| Compound | Space group | System | Theory | Remark | Result |
|---|---|---|---|---|---|
| ScF3(100) at its sixfold site | - | reaction Sc* + F* + SiCl4(g) → ScCl* + SiFCl3(g) at a top Sc atom (originally bonded to 6 F), 1.62 nm² cell | HSE06-D3(BJ)//r2SCAN+rVV10 | not checked against measurements | reaction energy of the ligand's uptake -0.39 eV |
| P42/nmc-phase Hf₀.₅Zr₀.₅O₂ whose cation sites are 3.12% Sr and whose O sites are 1.56% vacant, the vacancies compensating the dopant | - | stress-free, one quasi-random Zr16Hf15SrO63 cell | GGA-PBEsol | the same calculation in r2SCAN+rVV10 missed its lab check; functionals disagree widely | mean static permittivity (at fixed strain) 66.2; lowest principal static permittivity (at fixed strain) 23.3; middle principal static permittivity (at fixed strain) 70.9; highest principal static permittivity (at fixed strain) 104.3 |
| Ru adatom on Ir(110) | - | - | transition-state theory on r2SCAN+rVV10 with PBEsol's prefactor | this method missed its lab check on barriers; the program warned about an electronic state; functionals disagree on its spin; the slab's magnetism may be an artefact; the prefactor is assumed, and may be tenfold off | rate per path of exchange with a surface atom (25 °C) 3.7e-07 s⁻¹; rate per path of exchange with a surface atom (100 °C) 0.0019 s⁻¹; rate per path of exchange with a surface atom (250 °C) 33 s⁻¹; rate per path of exchange with a surface atom (400 °C) 7300 s⁻¹ |
| rutile GeO₂ | - | V_Ge center, charge -2, spin 1, about Ci symmetry, nucleus: Ge with 6 O at 1.77 to 1.95 Å, 3.5 Å from the atom with the most spin, mean of 2 alike | r2SCAN on HSE06 geometries | the isotropic part lacks core polarization | isotropic ⁷³Ge hyperfine coupling a 1.08 MHz; axial ⁷³Ge hyperfine coupling b (A∥ = a + 2b) -0.03 MHz |
| hydroxylated (0001) surface of α-quartz SiO₂ with 9.7 geminal Si-OH groups per nm² | - | etch step (*O)2SiF2 + CF4(g) → (*O)SiF3 + *OCF3 (CF4 breaking the Si-O back bond), 1.44 nm² cell | r2SCAN+rVV10 | not checked against measurements | adsorption energy before reaction (negative if bound) -0.21 eV; reaction energy (from the separated reactants to the product) 1.65 eV; reaction energy (from the separated reactants to the product, at the best site found) 0.99 eV |
| free pair of neutral krypton and platinum atoms | - | lowest electronic state found, head-on collision, by centre-of-mass energy | scalar-relativistic MP2 | not checked against measurements | distance of closest approach (at 300 eV) 0.945 Å; distance of closest approach (at 1000 eV) 0.701 Å; distance of closest approach (at 3000 eV) 0.514 Å |
| NH adlayer on Al-terminated RuAl(100) | - | 1.07 nm² cell | RPBE//rev-vdW-DF2 | not checked against measurements | mean formation energy per adsorbate (0.9 per nm², against NH3(g) and H2(g)) 0.18 eV; mean formation energy per adsorbate (3.7 per nm², against NH3(g) and H2(g)) 0.04 eV; mean formation energy per adsorbate (5.6 per nm², against NH3(g) and H2(g)) 0.02 eV; mean formation energy per adsorbate (7.4 per nm², against NH3(g) and H2(g)) 0.08 eV; mean formation energy per adsorbate (9.3 per nm², against NH3(g) and H2(g)) 0.11 eV; mean formation energy per adsorbate (11.2 per nm², against NH3(g) and H2(g)) 0.11 eV |
| the gas-phase dissociation i-C3F7OCH3 → i-C3F7 + OCH3 | - | parent molecule: heptafluoroisopropyl methyl ether | PBE0-D3(BJ)//ωB97X-D3(BJ) | not checked against measurements | bond dissociation energy at 0 K 3.62 eV |
| Si-I | - | Se_Si–Oᵢ, net spin 0 μB at charge +2 and 1 μB at charge +1 | DD-r2SCAN | - | transition level above valence band (+2/+1) 0.52 eV; transition level below conduction band (+2/+1) 0.63 eV |
| gas-phase reaction BCl2(NH2) → BCl(NH2) + Cl | - | - | a collision-limit estimate on ωB97M(2)//PBE0-D3(BJ) | not checked against measurements | log10 of an upper bound on the high-pressure rate constant in s⁻¹ (200 °C) -38.6; log10 of an upper bound on the high-pressure rate constant in s⁻¹ (300 °C) -28.8; log10 of an upper bound on the high-pressure rate constant in s⁻¹ (400 °C) -22.0 |
| free-standing HfO₂ slab (parent phase: tetragonal P42/nmc, orientation: (110), cation layers: 8) | - | indexed on a 3.6 × 3.6 × 5.2 Å cell, with 2 H2O taken up on each face per 26 Å² cell | LDA on r2SCAN+rVV10 geometries | not checked against measurements; it may have no barrier to the lower form; only metastable | energy relative to the bulk monoclinic (P21/c) phase and free H2O at 0 K -22.8 meV per cation |
| free pair of neutral mercury and bismuth atoms | - | lowest electronic state found, head-on collision, by centre-of-mass energy | scalar-relativistic LDA | not checked against measurements; lacks spin-orbit coupling, which matters here | distance of closest approach (at 1 eV) 2.261 Å; distance of closest approach (at 3 eV) 2.088 Å; distance of closest approach (at 10 eV) 1.853 Å; distance of closest approach (at 30 eV) 1.609 Å; distance of closest approach (at 100 eV) 1.332 Å |
| Pt (111), bare | - | reaction HfCl4 → HfCl3* + Cl* at a full inhibitor layer of trimethoxy(propyl)silane (bound by Si(nPr)(OMe)3 → SiC6H15O3* + ½ H2; 1.8 per nm²), 1.67 nm² cell, gas at 10 Pa | transition-state theory on optB88-vdW//r2SCAN+rVV10 | not checked against measurements; from a constrained structure, not a true saddle; the top may be a constrained point on the way into the layer; with estimated vibrations | Arrhenius activation energy of the reaction from the adsorbed state (250 °C) 0.74 eV; log10 of the rate constant of the reaction from the adsorbed state in s⁻¹ (250 °C) 6.3; log10 of the reverse rate constant in s⁻¹ (250 °C) 9.8; log10 of the forward rate per site in s⁻¹, ignoring the reverse reaction (250 °C) 4.1 |
| gas-phase dissociative electron attachment e⁻ + BMe(AsH3) → B(AsH3) + CH3⁻ | - | - | CCSD(T)//ωB97X-D3(BJ) | not checked against measurements; a ground state's spin is unsure | thermochemical threshold energy at 0 K 3.65 eV |
| (2×1)-reconstructed Si₀.₅Ge₀.₅(100) surface with every dimer atom capped by a single Cl, after adsorbing 6.5 × 10¹⁴ O atoms/cm² | - | removal of one surface atom as GeCl(g), 1.23 nm² cell | HSE06//r2SCAN+rVV10 | not checked against measurements; a rebuilt layer, which a real surface needn't reach; an upper bound; one random arrangement of the alloy | removal energy (at the easiest site found, with any ligands taken from the surface) 1.85 eV |
| CH₃CH(CH₃)CH₃ on Ru(0001) | - | - | detailed balance with unit sticking on r2SCAN+rVV10//rev-vdW-DF2 | the same calculation in rev-vdW-DF2 missed its lab check on binding energies | log10 of the desorption rate constant in s⁻¹ (200 °C) 8.3; log10 of the desorption rate constant in s⁻¹ (300 °C) 9.5; log10 of the desorption rate constant in s⁻¹ (400 °C) 10.3 |
| porous OSG (SiCOH) with CH3/Si = 2/3 (Si₂₇C₁₈O₄₅H₅₄ cell) | - | one CO molecule, at one cell's bottleneck, centred 3.24 Å from the nearest atom of the undisturbed glass, closest contact C to H 2.95 Å | rev-vdW-DF2 on r2SCAN+rVV10 geometries | not checked against measurements; the glass is a bond-switching model; what the saddle joins is unconfirmed; a lower path may be missing; the top is approximate, as no saddle converged | barrier to permeation (highest point of the easiest path through the glass, relative to the free gas) -0.18 eV; barrier to diffusion (highest point of the easiest path through the glass, relative to the lowest site) 0.05 eV |
| bare (0001) surface of α-Al₂O₃ | - | ordered monolayer of the alcohol C18H38O (R-OH → RO* + H*, R = octadecyl, H* on a surface anion), 2.56 molecules per nm², 1 per cell | rev-vdW-DF2 | not checked against measurements | reaction energy per molecule (from the uncoated surface and the gas, negative if favourable) -3.13 eV; reaction energy per area (from the uncoated surface and the gas, negative if favourable) -8.0 eV/nm² |
| SiClF₃ adsorbed at the Ru/Si-terminated (110) face of CsCl-type RuSi | - | - | detailed balance with unit sticking on r2SCAN+rVV10//rev-vdW-DF2 | the same calculation in rev-vdW-DF2 missed its lab check on binding energies | log10 of the desorption rate constant in s⁻¹ (200 °C) 12.6; log10 of the desorption rate constant in s⁻¹ (300 °C) 13.1; log10 of the desorption rate constant in s⁻¹ (400 °C) 13.3 |
| an isolated pair of neutral Cr and Zn atoms | - | lowest electronic state found, the interaction energy over the bare nuclei's repulsion | scalar-relativistic r2SCAN | not checked against measurements | screening function (2 Å apart) 0.000196; screening function (2.2 Å apart) 1.71e-05; screening function (2.4 Å apart) -7.01e-05 |
| BN | F-43m, #216 | intrinsic stacking fault on (111), with 10×10²⁰ free electrons per cm³ | HSE06 on r2SCAN geometries | not checked against measurements | fault energy 271 mJ/m² |
| first intermediate in the aqueous cleavage of the B-O bond of B(OH)F-OSi(OH)3 (a cluster model of borosilicate glass) by water (helped by H3PO4) | - | 3 further explicit waters, etchant at 1 mol/L, associative path; at this point: adduct | B3LYP-D4/C-PCM | - | B-O distance (bond to the leaving group) 1.427 Å |
| aqueous conversion of [WO2(C4H4O6)(OH)]⁻ (distorted octahedral, singlet, ligand bound by 1 alcohol O and 2 carboxyl O, protonated at alcohol O and carboxyl O) to [WO(C4H3O6)(OH)2]⁻ (octahedral, singlet, ligand bound by 2 alcohol O and 1 carboxyl O, protonated at carboxyl O) | - | balanced by liquid water; ligand, in any protonation state: L-tartrate | LC-ωPBE-D3(BJ)/SMD//B3LYP-D4 with no outer waters | not checked against measurements | standard Gibbs energy change at 25 °C 2.2 kJ/mol |
| reactant complex of the gas-phase protolysis CuCl + HN(CH3)2 → Cu(N(CH3)2) + HCl | - | singlet | ωB97M-V//ωB97X-D3(BJ) | not checked against measurements | enthalpy at 298 K relative to the separated reactants -167.1 kJ/mol |